Calculated properties

1. Cs2U2O7 (C2/m): DFT-HSE06 calculated width of the largest electronic gap close to E_F 3.526 eV, calculated HOMO-LUMO energy gap ΔE_HL 3.526 eV